DFT results

monoclinic B₃AlNAsP₂ (Pm) by DFT (PBEsol) => compression modulus 153 GPa
monoclinic Sn₂GeSe₄ (C2/m) by DFT-LDA => compression modulus 51 GPa
orthorhombic BeZnS₂ (Pmn2₁) by r2SCAN meta-GGA => compression modulus 88 GPa
tetragonal NbCu₂Zn₃ (P4/mmm) by MACE-MPA-0 (machine-learned potential) (remark: doubtful: it relaxed to a cell whose proportions differ from the given one's by over 8%) => compression modulus 133 GPa